Calculated properties

PbSiGe2 (R3m) by PET-OMat-S (machine-learned potential) (remark: without LO-TO splitting) → highest optical phonon frequency at Γ 347 1/cm
In4TeSeS2 (Pm), 2D form, 1-layer by rev-vdW-DF2 → ΔHf -0.41 eV per atom
hafnium titanium germanide HfTiGe2 (Amm2), (010) facet, 7.6-Å-thick slab by r²SCAN+rVV10 (remark: doubtful: it includes the strain energy of another functional's geometry) → surface energy σ 1.88 J m-2
cuprite-type Ag2O (Pn-3m), neutral O vacancy, 48-atom cell by DFT-LDA → average outward displacement of the defect's nearest neighbors -0.348 Å, displacement d_max of the most displaced host atom 0.348 Å
Mo3InSe3 (P63/m) by PET-MAD-S 1.6 (machine-learned potential) → ΔHf -0.52 eV per atom
indium aluminum nitride InAl3N4 (P3m1), Ge substitutional on Al (site 1 of 3), sublattice concentration 1/12 by DFT (PBEsol) → calculated max. energy gap near EF 1.118 eV, calculated energy separation between the highest filled and lowest empty states 0.000 eV
zincblende TlBi by DFT (PBE) → ΔHf 0.19 eV per atom
calcium manganese oxide Ca3MnO4 (C2/m), (010) facet, 5.0-Å-thick slab by PBE+U → net magnetic moment μ 0.55 μB per atom
polar orthorhombic zirconia, neutral interstitial H atom, 24 atoms per supercell by DFT (PBEsol) → displacement d_max of the most displaced host atom 0.142 Å
Ti3CoAl4 (P3m1), neutral Ti vacancy (site 2 of 3), 32-atom cell by DFT (PBEsol) → average DOS within approximately ±0.4 eV of the Fermi level 0.882 states/eV per atom
K2WO4 (C2/m), neutral W vacancy, 28-atom cell, from the pure elements by DFT (r2SCAN) (remark: doubtful) → ΔEf 16.74 eV
indium copper oxide InCu3O2 (R-3m), (0001) facet, 13.1-Å-thick slab by DFT (PBE) → ionization potential (IP) 4.34 eV
indium gallium telluride In5GaTe6, 2D form by DFT (PBEsol) → avg. NN distance rNN 2.747 Å, vertical height h between the lowest and highest atoms 5.647 Å, length of lattice vector a 4.247 Å, unit cell dimension b 22.06 Å, mean interatomic distance between tellurium and its 3 nearest neighbouring atoms 2.811 Å
InGaSe2 (C2/m), sheet, 4 layers by r²SCAN+D3(BJ) → conduction band minimum below the vacuum level 4.35 eV
tungsten molybdenum silicide WMoSi4 (Cmmm), (100) facet, 9.0-Å-thick slab by rSCAN → workfunction 4.35 eV
titanium molybdenum phosphide TiMoP (Pmn21), W substitutional on Mo (7-fold site), with 25% tungsten by DFT (PBEsol) → length of lattice vector a 3.299 Å, unit cell dimension b 6.518 Å, unit cell dimension c 7.815 Å, average distance from the dopant site to its 7 nearest neighbors 2.644 Å, relative change in volume per atom -0.027 %
barium magnesium nitride BaMg2N2, film with its surfaces parallel to the (110) planes, ~11 Å thick, indexed on the ordered crystal's axes, outermost Ba replaced by Ca by hybrid DFT (HSE06) → conduction band minimum below the vacuum level 3.25 eV
Si2CGe (P3m1) by DFT (PBEsol) → average DOS within approximately ±0.4 eV of the Fermi level 0.221 states/eV per atom
4H(b)-tantalum diselenide, 2D form, 1-layer by rev-vdW-DF2 → ΔHf -0.70 eV per atom
WC-type NbN (P-6m2), (11-20) surface, 8.8 Å film by DFT (PBE) (remark: doubtful: it includes the strain energy of another functional's geometry) → surface energy σ 2.88 J m-2
(010)-oriented W3GeSi5 surface (Fmm2), 20.5-Å-thick slab by optB86b-vdW → average DOS within approximately ±0.2 eV of the Fermi level 0.373 states/eV per atom
yttrium scandium aluminum nitride YSc2AlN4 (Pmmm) by DFT-LDA (remark: doubtful: the cell and its end members may not have kept one structure) → ΔE_mix vs. Pmmm YSc3N4 and Pmmm YAl3N4 13.43 meV/atom
zinc cadmium oxide ZnCd5O6 (P31m) by SevenNet-l3i5 (machine-learned potential) → average volume per atom 16.2 Å^3/atom
lithium silver chloride Li4AgCl5 (I4/mmm), (100) facet, 5.6-Å-thick slab by hybrid DFT (HSE06) → calculated Eg 2.77 eV